According to r²SCAN+rVV10 with HSE06 band edges, Cd_Te in Cd3BeTe4 (I-42m) has a transition level above valence band (+2/+1) of 0.88 eV, a transition level below conduction band (+2/+1) of 1.19 eV, a transition level above valence band (+1/0) of 0.93 eV, a transition level below conduction band (+1/0) of 1.14 eV, a transition level above valence band (0/-1) of 1.53 eV and a transition level below conduction band (0/-1) of 0.54 eV. According to r²SCAN, the (110) surface plane of Cr3GeN (P-421m) (Cr2Ge2 termination above Cr and, on the other side, Cr termination above Cr2N2) has a mean surface energy of 1.38 J/m² and a mean tensile surface stress averaged over directions of 2.4 N/m. According to r²SCAN, TaNi3 (P21/m) has an energy of formation of -0.3 eV per atom. According to DD-RSH-CAM, As_In in InAl3As4 (P-43m) has a transition level above valence band (+2/+1) of 0.81 eV, a transition level below conduction band (+2/+1) of 1.48 eV, a transition level above valence band (+1/0) of 1.23 eV, a transition level below conduction band (+1/0) of 1.06 eV, a transition level above valence band (0/-1) of 2.24 eV and a transition level below conduction band (0/-1) of 0.05 eV. According to r²SCAN+rVV10 with HSE06 band edges, K3BAs2 (C2/c) (remark: only lower bounds) has a p type limit above valence band of 0.08 eV and a n type limit below conduction band of -0.04 eV. At the r²SCAN level, the (10-10) surface of NbMn2 (P63/mmc) (ending in Mn over 2 Nb) shows a tensile surface stress averaged over directions of -0.1 N/m. According to r²SCAN, stannite CuZn2GaS4 has a nearest neighbours (Ga–S) of 2.29 Å, a nearest neighbours (Cu–S) of 2.30 Å and a nearest neighbours (Zn–S) of 2.33 Å. According to HSE06, the (Ta_W + V_W) complex in 2H-tungsten(IV) selenide (P63/mmc) (remark: Ta_W–v_W(-3) may not be converged) has a binding energy (positive if they attract) (Fermi level at the conduction band's bottom) of -0.49 eV.